Calculated properties

crystal; system; method; remark; result
the reaction cyclo[C(C(CH)(CH3))CHCHC(CH2)CHCH]* → cyclo[C(C(C)(CH3))CHCHC(CH2)CHCH]* + H* on Ru(0001); -; harmonic transition-state theory on RPBE//rev-vdW-DF2; -; "200 °C forward rate constant, log10(k/s⁻¹) 11.3; 300 °C forward rate constant, log10(k/s⁻¹) 11.6; 400 °C forward rate constant, log10(k/s⁻¹) 11.9; log10 of the reverse rate constant in s⁻¹ at 300 °C, per site at unit coverages 7.8"
reaction Sc(CH3C(O)CHC(CH2)O)(acac)* → Sc(acac)* + CH3C(O)CHC(CH2)O* on Al/Sc-terminated Al3Sc(111); acac: acetylacetonate; harmonic transition-state theory on optB88-vdW//rev-vdW-DF2; the same calculation in rev-vdW-DF2 missed its lab check on barriers; "200 °C forward rate constant, log10(k/s⁻¹) -9.2; 300 °C forward rate constant, log10(k/s⁻¹) -5.3; 400 °C forward rate constant, log10(k/s⁻¹) -2.6; log10 of the reverse rate constant in s⁻¹ at 300 °C, per site at unit coverages 0.8"
Ti(NH)I2* → TiI2* + NH* on N/Ti-terminated TiN(100); -; harmonic transition-state theory on RPBE//rev-vdW-DF2; the saddle has no imaginary mode on a rigid slab; "200 °C forward rate constant, log10(k/s⁻¹) -12.8; 300 °C forward rate constant, log10(k/s⁻¹) -8.3; 400 °C forward rate constant, log10(k/s⁻¹) -5.2; log10 of the reverse rate constant in s⁻¹ at 300 °C, per site at unit coverages 8.0"
reaction Si3H8* + I* → SiH3SiH2SiH2* + HI* on Sc/Si-terminated ScSi(010) (axes c < a < b); -; harmonic transition-state theory on optB88-vdW//rev-vdW-DF2; "the same calculation in rev-vdW-DF2 missed its lab check on barriers; the program warned about an electronic state; only an estimate, as no saddle converged"; "common logarithm of the rate constant of the forward reaction in s⁻¹ per site, at 200 °C and unit coverages -13.0; common logarithm of the rate constant of the forward reaction in s⁻¹ per site, at 300 °C and unit coverages -8.3; common logarithm of the rate constant of the forward reaction in s⁻¹ per site, at 400 °C and unit coverages -5.0; log10 of the reverse rate constant in s⁻¹ at 300 °C, per site at unit coverages 8.8"
SiI4(a) → SiI3(a) + I(a) on CoSi(100)-Co/Si; -; harmonic transition-state theory on optB88-vdW//rev-vdW-DF2; "the same calculation in rev-vdW-DF2 missed its lab check on barriers; an adsorbate has partly split; further bonds break past the saddle"; "200 °C forward rate constant, log10(k/s⁻¹) 12.1; 300 °C forward rate constant, log10(k/s⁻¹) 12.2; 400 °C forward rate constant, log10(k/s⁻¹) 12.2"
the reaction Co(Me-amd)* → Co(CH3NC(CH2)NCH3)* + H* on Si-terminated CoSi2(111); Me-amd: N,N'-dimethylacetamidinate; harmonic transition-state theory on RPBE//rev-vdW-DF2; -; "200 °C forward rate constant, log10(k/s⁻¹) -10.4; 300 °C forward rate constant, log10(k/s⁻¹) -6.6; 400 °C forward rate constant, log10(k/s⁻¹) -3.9; log10 of the reverse rate constant in s⁻¹ at 300 °C, per site at unit coverages 6.3"
Al(N(CH3)2)(CH3)* decomposition to Al(N(CH3)2)* and CH3* on aluminum-terminated Al3Ti(110); -; harmonic transition-state theory on r2SCAN+rVV10//rev-vdW-DF2; the same calculation in rev-vdW-DF2 missed its lab check on barriers; "200 °C forward rate constant, log10(k/s⁻¹) 0.0; 300 °C forward rate constant, log10(k/s⁻¹) 2.2; 400 °C forward rate constant, log10(k/s⁻¹) 3.8; log10 of the reverse rate constant in s⁻¹ at 300 °C, per site at unit coverages 11.1"
the reaction SiH3N(C(CH3)(NCH3))(CH3)* → SiH2N(C(CH3)(NCH3))(CH3)* + H* on Ru/Si-terminated CsCl-type RuSi(110); -; harmonic transition-state theory on optB88-vdW//rev-vdW-DF2; "the same calculation in rev-vdW-DF2 missed its lab check on barriers; it probably has a faster way to split; no saddle was found on the path"; "200 °C forward rate constant, log10(k/s⁻¹) 8.1; 300 °C forward rate constant, log10(k/s⁻¹) 8.9; 400 °C forward rate constant, log10(k/s⁻¹) 9.6; log10 of the reverse rate constant in s⁻¹ at 300 °C, per site at unit coverages 6.6; log10 of the reactive sticking probability at 300 °C 0.0"
CH3OH* dissociation into CH3O* and H* on the Si-terminated C49-TiSi2(021) surface (a < c < b); -; harmonic transition-state theory on r2SCAN+rVV10//rev-vdW-DF2; the same calculation in rev-vdW-DF2 missed its lab check on barriers; "200 °C forward rate constant, log10(k/s⁻¹) 9.9; 300 °C forward rate constant, log10(k/s⁻¹) 10.2; 400 °C forward rate constant, log10(k/s⁻¹) 10.5; log10 of the reverse rate constant in s⁻¹ at 300 °C, per site at unit coverages -4.1; log10 of the reactive sticking probability at 300 °C -1.1"
decomposition of surface-bound SiCl3CH3 to surface-bound SiCl2CH3 and chlorine adatom on Mo(110); -; harmonic transition-state theory on RPBE//rev-vdW-DF2; "the saddle is mainly another motion than the bond's breaking; the reactant is unbound in this method, so this means little"; "200 °C forward rate constant, log10(k/s⁻¹) 7.7; 300 °C forward rate constant, log10(k/s⁻¹) 8.4; 400 °C forward rate constant, log10(k/s⁻¹) 9.0"
scission of CH3CHCH2* into CH2CHCH2* and H* on Si-terminated MnP-type RhSi(011) (cell axes ordered b < a < c); -; harmonic transition-state theory on r2SCAN+rVV10//rev-vdW-DF2; the same calculation in rev-vdW-DF2 missed its lab check on barriers; "200 °C forward rate constant, log10(k/s⁻¹) 8.2; 300 °C forward rate constant, log10(k/s⁻¹) 9.1; 400 °C forward rate constant, log10(k/s⁻¹) 9.8; log10 of the reverse rate constant in s⁻¹ at 300 °C, per site at unit coverages 7.5; log10 of the reactive sticking probability at 300 °C -0.1"
reaction Rh(Me-amd)(CO)2* → Rh(CH3NC(CH3)NCH2)(CO)2* + H* on Al/Rh-terminated RhAl(110); Me-amd: N,N'-dimethylacetamidinate; harmonic transition-state theory on rev-vdW-DF2; this method missed its lab check on barriers; "200 °C forward rate constant, log10(k/s⁻¹) 6.2; 300 °C forward rate constant, log10(k/s⁻¹) 7.6; 400 °C forward rate constant, log10(k/s⁻¹) 8.6; log10 of the reverse rate constant in s⁻¹ at 300 °C, per site at unit coverages 5.2; log10 of the reactive sticking probability at 300 °C 0.0"